Simulation summary

Crystal; Symmetry; Case; Theory; Remark; Result
Sn4GeSeTe4; R3m; (11-20) surface, 6.5 Å film; PET-MAD-S 1.6 (machine-learned potential); -; E_surf 0.40 J m-2
bismuth oxyselenide; I4/mmm, #139; (101) facet, 11.1 Å film; PW91; -; electron affinity χ 3.04 eV
Hf3O; R-3c, #167; -; DFT (PBE); -; N(E) within ~0.4 eV of E_F 0.464 states/eV per atom
Hg5S2Se2Te; Imm2, #44; -; PET-OMat-S (machine-learned potential); -; bulk modulus 42 GPa
BiSbSeTe2; P2/m, #10; 2D sheet, 3 layers; r2SCAN+D3(BJ); -; hole effective mass m_h* harmonically averaged over directions 1.214 m0
2H-niobium disulfide; P63/mmc, #194; 2D sheet, 2 layers; r2SCAN+D3(BJ); -; N(E) within ~0.2 eV of E_F 0.903 states/eV per atom
SnGeBi4Te8; C2/m, #12; 2D sheet, 1 layer; HSE06@PBE; -; calculated VBM–CBM gap 1.04 eV
LiScTaS4; P2/m, #10; substitutional chlorine on the sulfur site (ClS) (5-fold site), 25% Cl; SCAN; -; N(E) within ~0.4 eV of E_F 0.357 states/eV per atom
cobalt aluminide; R-3m, #166; (10-10) facet, 6.2 Å film; DFT (r2SCAN); -; "N(E) within ~0.2 eV of E_F 0.708 states/eV per atom; spin polarization near the Fermi level -32.87 %; largest atomic spin magnetic moment 1.553 μB"
orthorhombic ZnGeN2; Pna21; (010) surface, 13.0 Å film; DFT (PBE); -; "⟨d_NN⟩ 1.891 angstrom; slab thickness between the outermost nuclei 11.74 angstrom; closest atom–atom distance 1.774 angstrom"
BeS2; Cccm, #66; substitutional lutetium on the beryllium site (LuBe), under +4.5% of biaxial strain in the (001) plane, 25% Lu; DFT (PBEsol); -; "lattice parameter along the a axis 5.630 angstrom; lattice constant b 7.823 angstrom; cell length c 6.450 angstrom; average nearest-neighbor distance at the 4-coordinate dopant site 2.490 angstrom; relative change in mean atomic volume 8.852 %"
Te; -; (001) film, about 10 Å thick; WC; doubtful; N(E) within ~0.2 eV of E_F 0.663 states/eV per atom
heideite (FeTi2S4); -; (001) facet, 10.5 Å film; DFT (PBE); -; "⟨d_NN⟩ 2.374 angstrom; slab thickness between the outermost nuclei 8.536 angstrom; closest atom–atom distance 2.277 angstrom"
ZrSeF2; P4/mmm, #123; substitutional antimony on the zirconium site (SbZr), 1 in 8; revPBE; doubtful; "net magnetic moment of the simulation cell (spin only) 0.000 μB; largest atomic spin magnetic moment 0.000 μB"
InGa2AlO6; R3, #146; neutral indium monovacancy (VIn), 40-atom cell; DFT (r2SCAN); -; "net magnetic moment of the simulation cell (spin only) 3 μB; largest atomic spin magnetic moment 0.474 μB"
CaLi2; I41/amd, #141; substitutional barium on the calcium site (BaCa), 1 in 8; DFT (PBEsol); -; energy of substitution 0.22 eV